Calculated properties

Calculations on Ba$_{2}$Pd$_{6}$Si [P$\bar{3}$m1, trigonal] with r2SCAN meta-GGA yield a cell volume per atom of 20.1 Å3/atom.

With r2SCAN meta-GGA, we obtain for ScAu$_{2}$Al [P6$_{3}$/mmc, hexagonal] a cell volume per atom of 18.3 Å3/atom.